DFT results

| Crystal | Symmetry | Case | Method | Remark | Isotropic ¹⁷⁷Hf hyperfine coupling a [MHz] | Axial ¹⁷⁷Hf hyperfine coupling b (A∥ = a + 2b) [MHz] |
|---|---|---|---|---|---|---|
| monoclinic HfO2 | P21/c | Rh on Hf's site, charge 0, spin 1/2, about C1 symmetry, nucleus: Hf with 7 O at 2.04 to 2.22 Å, 3.17 Å from the atom with the most spin | DD-PBE0 on HSE06 geometries | hardly checked against measurements for such a metal; the isotropic part lacks core polarization | 14.5 | 1.05 |
| alpha-quartz SiO2 | - | carbon-hafnium pair (C_Si–Hf_Si), charge +1, spin 1/2, about C1 symmetry, nucleus: Hf with 4 O at 1.89 to 2.04 Å, part of the defect, 2.94 Å from the atom with the most spin | DD-PBE0 on HSE06 geometries | the isotropic part lacks core polarization | -0.87 | -0.09 |
| zircon-type HfSiO4 | - | fluorine-lanthanum pair (F_O–La_Hf), charge -1, spin 1/2, about Cs symmetry, nucleus: Hf with 7 O at 2.07 to 2.22 Å and 1 F at 2.37 Å, 3.31 Å from the atom with the most spin | DD-PBE0 on HSE06 geometries | this charge is never the stable one; the isotropic part lacks core polarization | 13.4 | 1.17 |
| HfZrO4 | Pc | Al on Hf's site next to Ti on Hf's site, polar orthorhombic phase, Hf and Zr in alternate (001) planes, charge -2, spin 1/2, about C1 symmetry, nucleus: Hf with 7 O at 2.01 to 2.32 Å, 3.77 Å from the atom with the most spin | HSE06 | hardly checked against measurements for such a metal; the isotropic part lacks core polarization | 1.75 | 0.21 |
| alpha-Al2O3 | R-3c | Hf on Al's site next to Hf on Al's site, charge -1, spin 1/2, about Ci symmetry, nucleus: Hf with 6 O at 2.07 to 2.21 Å, part of the defect and with the most spin, mean of 2 alike | DD-PBE0 on HSE06 geometries | hardly checked against measurements for such a metal; the orbital term is left out, and may be large; the isotropic part lacks core polarization | 14.5 | -8.71 |
| monoclinic ZrO2 | - | hafnium-titanium pair (Hf_Zr–Ti_Zr), charge -1, spin 1/2, about C1 symmetry, nucleus: Hf with 7 O at 2.07 to 2.26 Å, part of the defect, 3.43 Å from the atom with the most spin | PBEsol on HSE06 geometries | hardly checked against measurements for such a metal; the isotropic part lacks core polarization | -0.38 | 0.07 |
| hexagonal La2O3 | No. 164 | hafnium-vacancy pair (Hf_La–V_La), charge +1, spin 1/2, about C1 symmetry, nucleus: Hf with 6 O at 2.09 to 2.17 Å, part of the defect, 3.99 Å from the atom with the most spin | HSE06 | a lower, rearranged state exists; the isotropic part lacks core polarization | -0.34 | 0.04 |
| wurtzite AlN | - | hafnium on the aluminum site (Hf_Al), charge -1, spin 1, about Cs symmetry, nucleus: Hf with 5 N at 2.06 to 2.80 Å, part of the defect and with the most spin | r²SCAN on HSE06 geometries | hardly checked against measurements for such a metal; the ground state is unsure; the orbital term is left out, and may be large; the isotropic part lacks core polarization | 90.0 | 12.1 |